Simulation summary

Compound	Space group	Case	Method	Work function φ [eV]
scandium niobium boride (ScNb₂B₆)	#191	(101̄2) facet	r²SCAN	4.01
Ru2GeP	P21/c	(100) surface	r²SCAN	4.59
Th-Rh compound Th₅Rh₂	#15	(010) facet	r²SCAN	3.24
Mg-Zr compound MgZr₂	#166	(0001) facet	r2SCAN+rVV10	3.18
HfIr2Zn	Fm-3m	(331) surface	r²SCAN	4.47
TiW8	I4/mmm	(210) surface	r²SCAN	4.21
zirconium lead nitride (Zr₂PbN)	#194	(0001) facet	r²SCAN	4.67
CaPr2Sn2	P4/mbm	(301) surface	r²SCAN	3.33
Ti-Mo-Zn compound Ti₂MoZn	#123	(103) facet	r2SCAN+rVV10	4.26
sodium barium oxide (NaBa₃O₂)	#11	(100) facet	r²SCAN	2.19
V-Mn-Ga compound VMnGa₅	#65	(110) facet	r²SCAN	4.40
Ca5CuPb3	P63/mcm	(10-12) surface	GGA-PBEsol	3.27